DFT results

Na2CsBO3, (100) slab, about 9 Å thick by RPBE => EA 2.13 eV